Computed values

| Crystal | Space group | Method | Density of states effective mass for electrons [mₑ] | Effective DOS N_c (T = 300 K) [cm^-3] | Energy separation to the next conduction band [eV] | Effective hole mass [mₑ] | Hole density-of-states effective mass [mₑ] | Valence band effective density of states N_v at 300 K [cm^-3] |
|---|---|---|---|---|---|---|---|---|
| Ba3Sr3Bi2N2 | P63/mmc | r²SCAN+rVV10 | 0.78 | 1.7e+19 | 0.00 | 0.34 | 0.33 | 4.8e+18 |
| C16H12CdN6O4 | C2/c | r²SCAN+rVV10 | 10 | 8.3e+20 | 0.00 | 13 | 17 | 1.8e+21 |